Computed values

compound; space group; system; method; remark; result
monoclinic Ga4BNP4(010) surface; Cm; 5.4-Å-thick slab; HSE06 hybrid DFT; -; "average nearest-neighbour interatomic distance 2.011 Å; slab thickness between the outermost nuclei 4.338 Å; shortest interatomic contact 1.419 Å"
tetragonal intermetallic Ru2Co3Al5(101) surface; P4/mmm; 11.3-Å-thick slab; r2SCAN meta-GGA; -; "average nearest-neighbour interatomic distance 2.439 Å; slab thickness between the outermost nuclei 10.58 Å; shortest interatomic contact 2.356 Å"
rhombohedral intermetallic SrCu3(11-20) surface; R-3m; 4.2-Å-thick slab; r2SCAN meta-GGA; -; "average nearest-neighbour interatomic distance 2.530 Å; slab thickness between the outermost nuclei 2.111 Å; shortest interatomic contact 2.366 Å"
Cu2HgSiS4; I-42m; (100) surface, 5.4 Å film; DFT (PBEsol); -; "average nearest-neighbour interatomic distance 2.173 Å; slab thickness between the outermost nuclei 5.211 Å; shortest interatomic contact 2.065 Å"
rhombohedral magnesium mercury zinc telluride MgHg2Zn2Te5(11-20) surface; R3m; 8.9-Å-thick slab; HSE06 hybrid DFT; -; "average nearest-neighbour interatomic distance 2.684 Å; slab thickness between the outermost nuclei 7.575 Å; shortest interatomic contact 2.599 Å"
rhombohedral intermetallic Sr2IrZn(11-20) surface; R3m; 10.8-Å-thick slab; r2SCAN meta-GGA; -; "average nearest-neighbour interatomic distance 2.751 Å; slab thickness between the outermost nuclei 8.747 Å; shortest interatomic contact 2.418 Å"
Ti3Ni3GeSi2; -; (10-10) film, slab thickness of about 10 Å, indexed in the ordered cell, Si atoms nearest the surface replaced with V; DFT (PBEsol); -; "average nearest-neighbour interatomic distance 2.404 Å; separation of the outermost nuclei along the surface normal 9.471 Å; nearest-neighbor distance between a substituted site and the rest of the film 2.386 Å"
cubic intermetallic HoTl3(111) surface; Pm-3m; 5.4-Å-thick slab; DFT (PBEsol); -; "average nearest-neighbour interatomic distance 3.149 Å; slab thickness between the outermost nuclei 2.910 Å; shortest interatomic contact 3.137 Å"
ZnSiO3; Pnc2; (010) surface, 14.4 Å film; HSE06 hybrid DFT; -; "average nearest-neighbour interatomic distance 1.767 Å; slab thickness between the outermost nuclei 14.20 Å; shortest interatomic contact 1.597 Å"
half-Heusler ZrPdGe(110) surface; -; 6.5-Å-thick slab; r2SCAN meta-GGA; -; "average nearest-neighbour interatomic distance 2.598 Å; slab thickness between the outermost nuclei 4.326 Å; shortest interatomic contact 2.569 Å"
intermetallic TiMo3; -; (010) film, approximately 9 Å thick, {110} in cubic notation, with aluminum replacing the outermost titanium; DFT (PBEsol); -; "average nearest-neighbour interatomic distance 2.614 Å; separation of the outermost nuclei along the surface normal 6.561 Å; nearest-neighbor distance between a substituted site and the rest of the film 2.709 Å"
Ba3Sr3Ca; P63/m; (0001) surface, 3.4 Å film; r2SCAN meta-GGA; -; "average nearest-neighbour interatomic distance 4.265 Å; slab thickness between the outermost nuclei 0.000 Å; shortest interatomic contact 4.255 Å"
orthorhombic MoPt2SiGe2(010) surface; Pmc2_1; 9.3-Å-thick slab; r2SCAN meta-GGA; -; "average nearest-neighbour interatomic distance 2.461 Å; slab thickness between the outermost nuclei 7.943 Å; shortest interatomic contact 2.363 Å"
Ti2PSe2; R-3m; sheet, 1 layer; r2SCAN+D3(BJ); -; "average nearest-neighbour interatomic distance 2.503 Å; separation of the outermost nuclei along the surface normal 5.946 Å; a-axis length 3.504 Å"
orthorhombic Ag3BrI2(010) surface; Imm2; 13.5-Å-thick slab; r2SCAN meta-GGA; -; "average nearest-neighbour interatomic distance 2.738 Å; slab thickness between the outermost nuclei 11.60 Å; shortest interatomic contact 2.673 Å"
rhombohedral CsO3Cl(11-20) surface; R3m; 9.5-Å-thick slab; r2SCAN meta-GGA; -; "average nearest-neighbour interatomic distance 1.826 Å; slab thickness between the outermost nuclei 8.612 Å; shortest interatomic contact 1.483 Å"
rhombohedral potassium iridium sulfide KIrS2(11-20) surface; R-3m; 5.6-Å-thick slab; r2SCAN meta-GGA; -; "average nearest-neighbour interatomic distance 2.526 Å; slab thickness between the outermost nuclei 4.844 Å; shortest interatomic contact 2.287 Å"
Li2MgIn; Fm-3m; (110) surface, 7.0 Å film; r2SCAN meta-GGA; -; "average nearest-neighbour interatomic distance 2.817 Å; slab thickness between the outermost nuclei 5.064 Å; shortest interatomic contact 2.766 Å"
orthorhombic manganese rhodium phosphide MnRhP(001) surface; Pnma; 10.5-Å-thick slab; DFT (PBEsol); -; "average nearest-neighbour interatomic distance 2.318 Å; slab thickness between the outermost nuclei 9.088 Å; shortest interatomic contact 2.245 Å"
tetragonal Al(110) surface; I4/mmm; 16.0-Å-thick slab; DFT (PBEsol); doubtful: the k-mesh, or the interpolation on it, may be too coarse; "average nearest-neighbour interatomic distance 2.823 Å; shortest interatomic contact 2.794 Å"
Ta4Ir5Zn; P4/mmm; (101) surface, 11.4 Å film; r2SCAN meta-GGA; -; "average nearest-neighbour interatomic distance 2.639 Å; slab thickness between the outermost nuclei 10.54 Å; shortest interatomic contact 2.527 Å"
trigonal barium zirconium palladium antimonide BaZrPd2Sb2(10-10) surface; P-3m1; 11.8-Å-thick slab; r2SCAN meta-GGA; -; "average nearest-neighbour interatomic distance 2.811 Å; slab thickness between the outermost nuclei 10.64 Å; shortest interatomic contact 2.582 Å"
Au3InSb2; I4/mmm; (100) surface, 4.0 Å film; r2SCAN meta-GGA; -; "average nearest-neighbour interatomic distance 2.672 Å; slab thickness between the outermost nuclei 3.917 Å; shortest interatomic contact 2.652 Å"
monoclinic rubidium silver gallium fluoride RbAgGaF6(100) surface; C2; 5.7-Å-thick slab; DFT (PBEsol); -; "average nearest-neighbour interatomic distance 1.967 Å; slab thickness between the outermost nuclei 5.035 Å; shortest interatomic contact 1.783 Å"